Calculated properties

According to ωB97X-D3(BJ), the gas-phase protonolysis TS for TaBr₅ + N₂H₄ → Ta(NH₂NH)Br₄ + HBr (singlet path, step 1 of 2) has a H-Br distance (bond that the reaction forms) of 2.16 Å and a H-Br Mayer bond order (bond that the reaction forms) of 0.22.
According to ωB97X-D3(BJ), the reactant complex of the gas-phase reaction MoO2Br2 + Si(OOH)(OSiH3)3 → MoO2(OOSi(OSiH3)3)Br + HBr (singlet; second reactant: a molecular model of a hydroperoxide; surface modeled: silica) has a H-Br distance (bond that the reaction forms) of 3.94 Å and a H-Br Mayer bond order (bond that the reaction forms) of 0.00.